Simulation summary

* NbTaSi2 in Pmm2: rev-vdW-DF2 N(E) within ~0.4 eV of E$_{F}$ 0.406 states/eV per atom
* SnRuBa$_{2}$O$_{6}$ in P4/mmm, tetragonal, Cr$_{\mathrm{Sn}}$, 1/4 substitution: PBEsol N(E) within ~0.4 eV of E$_{F}$ 0.432 states/eV per atom, spin polarisation in the vicinity of the Fermi level 18.52 %, largest local magnetic moment (spin contribution) 1.797 Bohr magnetons
* ordered W$_{0.5}$Mo$_{0.5}$Si$_{2}$ in Cmmm, orthorhombic: revPBE N(E) within ~0.4 eV of E$_{F}$ 0.129 states/eV per atom
* CuCoSi$_{2}$ in Pmc2$_{1}$, orthorhombic, Pd$_{\mathrm{Co}}$, 1/8 substitution: PBEsol N(E) within ~0.4 eV of E$_{F}$ 0.315 states/eV per atom
* TiVSi$_{2}$ in Cmmm, orthorhombic: r2SCAN N(E) within ~0.4 eV of E$_{F}$ 0.640 states/eV per atom
* Ge11C in P3m1: PW91 N(E) within ~0.4 eV of E$_{F}$ 0.116 states/eV per atom
* Ti$_{2}$ZrHfSi$_{8}$ in Cm, monoclinic, Ta$_{\mathrm{Ti}}$, 12.5% Ta doping: r2SCAN+D3(BJ)-ATM N(E) within ~0.4 eV of E$_{F}$ 0.284 states/eV per atom
* zinc-blende Sn$_{0.5}$Ge$_{0.5}$, Al$_{\mathrm{Sn}}$, 6.25% Al doping: PBEsol (remark: doubtful) N(E) within ~0.4 eV of E$_{F}$ 0.118 states/eV per atom
* Hf8N5 in P-4m2, neutral O interstitial, 26-atom cell: r2SCAN N(E) within ~0.4 eV of E$_{F}$ 0.417 states/eV per atom
* Sn$_{2}$CuAu in P3m1, trigonal: PBEsol N(E) within ~0.4 eV of E$_{F}$ 0.338 states/eV per atom
* Al$_{3}$NiCoRu in P3m1, trigonal: PBEsol N(E) within ~0.4 eV of E$_{F}$ 0.415 states/eV per atom
* ordered Ta$_{0.5}$Nb$_{0.5}$C in P4/mmm, tetragonal, N$_{\mathrm{i}}^{×}$, 32-atom simulation cell: LDA N(E) within ~0.4 eV of E$_{F}$ 0.303 states/eV per atom
* Ta in Im-3m: PBE N(E) within ~0.4 eV of E$_{F}$ 1.321 states/eV per atom, shear modulus (VRH average) 67.96 GPa, VRH-averaged elastic modulus E 182.9 GPa, elastic modulus C$_{11}$ 271.3 GPa, elastic modulus C$_{12}$ 159.8 GPa, elastic modulus C$_{44}$ 77.62 GPa; vs lab value: shear modulus 69 GPa (bcc (A2)), Young's modulus 188 GPa (bcc), C11 266.8 GPa (bcc, single crystal, 300 K), C12 160.98 GPa (bcc, single crystal, 298 K, adiabatic), C44 82.5 GPa (single crystal)
* Si3C2Ge in I-4m2, N substituting for C, 1 in 10: PBE N(E) within ~0.4 eV of E$_{F}$ 0.219 states/eV per atom
* NbSSe in P$\bar{6}$m2, hexagonal: GFN1-xTB (tight binding) N(E) within ~0.4 eV of E$_{F}$ 1.044 states/eV per atom
* Hf$_{2}$P$_{3}$I$_{3}$ in Pm, monoclinic, Se$_{\mathrm{I}}$ (next to 4 Hf), 16.7% Se doping: r2SCAN+rVV10 N(E) within ~0.4 eV of E$_{F}$ 0.217 states/eV per atom
* AlGaNP in Pmm2, orthorhombic: PBEsol (remark: doubtful) N(E) within ~0.4 eV of E$_{F}$ 0.054 states/eV per atom
* RuNi2AgAl4 in P4/mmm, Cu substituting for Ag, 1 in 4: PBE N(E) within ~0.4 eV of E$_{F}$ 0.432 states/eV per atom
* Al$_{3}$Ni in Pnma, orthorhombic: PBEsol N(E) within ~0.4 eV of E$_{F}$ 0.282 states/eV per atom
* ordered Zr$_{0.5}$Ti$_{0.5}$N in P4/mmm, tetragonal, O$_{\mathrm{i}}^{×}$, 32-atom simulation cell: r2SCAN N(E) within ~0.4 eV of E$_{F}$ 0.397 states/eV per atom
* Zr$_{2}$CS MAX phase in P6$_{3}$/mmc, hexagonal, N$_{\mathrm{S}}$, 1/8 substitution: PBEsol N(E) within ~0.4 eV of E$_{F}$ 0.214 states/eV per atom
* MoW$_{2}$NbS$_{8}$ in Pmm2, orthorhombic: PBE+D3(BJ) N(E) within ~0.4 eV of E$_{F}$ 0.240 states/eV per atom
* Al$_{4}$CuRu in I422, tetragonal, Ga$_{\mathrm{Al}}$, 1/16 substitution: r2SCAN+rVV10 N(E) within ~0.4 eV of E$_{F}$ 0.457 states/eV per atom
* NiFe$_{2}$Co$_{3}$P$_{4}$ in Pmm2, orthorhombic: PBE N(E) within ~0.4 eV of E$_{F}$ 0.593 states/eV per atom, spin polarisation in the vicinity of the Fermi level -42.79 %, largest local magnetic moment (spin contribution) 1.105 Bohr magnetons